DD-RSH-CAM predicts that trigonal CsKLi2Te2 (P-3m1, no. 164) has a calculated band gap of 3.87 eV. HSE06 hybrid DFT gives NiO2F2 (P-1) (+1.2% uniaxial strain along [010]) a calculated band gap of 2.15 eV. HSE06 hybrid DFT predicts that CaZnVO4 (Imma) has a calculated band gap of 2.50 eV. r²SCAN+D3(BJ) gives trigonal Zr3S3Se2Te (P3m1, no. 156) (biaxially strained by -0.8% in the (0001) plane) a calculated band gap of 0.00 eV. DD-r²SCANH predicts that monoclinic NaSr2AcTe2Se2 (P2/m, no. 10) (uniaxial [010] strain of +1%) has a calculated band gap of 2.69 eV. HSE06 hybrid DFT predicts that triclinic Ta4As5P3 (P1, no. 1) has a calculated band gap of 0.00 eV. HSE06+D3(BJ) gives trigonal HfSn2Te6 (P-3m1, no. 164) (biaxially strained by -1% in the (0001) plane) a calculated band gap of 0.00 eV. HSE06 hybrid DFT predicts that MgZr2O5 (Cmcm) has a calculated band gap of 6.10 eV. PBE0 gives rhombohedral AuSiAs (R3m, no. 160) a calculated band gap of 1.92 eV. As measured, WO3 (P21/c) has a band gap of 2.6 eV (bulk). HSE06 hybrid DFT predicts that monoclinic WO3 (P21/c) (remark: doubtful: this method may have relaxed the cell to another structure than the given one) has a calculated band gap of 2.86 eV. Experimentally, BS (rhombohedral (r-BS), R-3m) has an optical gap of 3.1 eV (powder, absorption onset at 400 nm, p-type, UV-vis absorption). HSE06+D3 predicts that trigonal BS (P-3m1, no. 164) has a calculated band gap of 3.18 eV. HSE06 hybrid DFT gives In2NAs (Pmc21) (on the lattice of In2NP) a calculated band gap of 0.00 eV.